Bi2O6Te in No. 41
functional: DSH
computed E_g^dir: 3.392 eV
median of the optical transition energies: 8.972 eV